Calculations on the (010) facet of orthorhombic Ga₅Ge in #65 (11.9 Å slab) with LDA yield a work function of 4.49 eV.